DFT results

| Compound | Space group | Case | Theory | Remark | Theoretical bandgap [eV] |
|---|---|---|---|---|---|
| Hf2GeSiO8 | #82 | +1.5% (001) biaxial strain | HSE06@PBE | - | 6.4 |
| RhGa2 | #225 | keeping the RhSn2 lattice | r²SCAN | - | 0.0 |
| NaRuO3 | #167 | - | HSE06 | not the ground state | 0.0 |
| ZrSeTe | I212121 | - | HSE06 | - | 1.7 |
| CaAgZnSi2 | F222 | I-4m2 order | HSE06 | - | 0.0 |
| La2TeS | R-3m | - | HSE06 | - | 0.0 |
| CaZn7O12 | #204 | - | HSE06 | - | 0.0 |
| C6H6In2F2Se4 | #2 | at p = 1 GPa | HSE06+D3 | - | 3.7 |